Simulation summary

| compound | space group | system | functional | hole mass (harmonic mean over directions) [m_e] |
|---|---|---|---|---|
| LiLa₄AuO₈ | Cmmm, #65 | +1.5% [001] uniaxial strain | DFT (PBE) | 4.043 |